First-principles data

[vdW-DF-C09] Na2NbO6Sb (R-3, #148): computed E_gap = 2.14 eV